Simulation summary

Calculations on the reaction HCOOH* → CHOH* + O* on Mo(321) precovered with 1.2 C6H6 per nm² (1.67 nm² cell) with optB88-vdW//rev-vdW-DF2 (remark: the same calculation in rev-vdW-DF2 missed its lab check on clean surfaces' barriers) yield an activation energy from the adsorbed reactant of 0.48 eV and a reverse activation energy relative to the separately adsorbed products of 1.70 eV. Calculations on Al(CH3CH(CH2)CH3)2F → Al(CH3CH(CH2)CH3)F + CH3CH(CH2)CH3 (all species adsorbed, Ni2Al3(10-11), Al termination) with RPBE//rev-vdW-DF2 yield an activation energy from the adsorbed reactant of 0.46 eV and a transition-state energy referenced to the vapour-phase reactant of -0.38 eV.